Calculated properties

Crystal; Method; Dissociation enthalpy at 298 K [kJ/mol]
gas-phase reaction [GaEtCl2]2 → 2 GaEtCl2; r2SCAN-D4//PBE0-D3(BJ); 109.1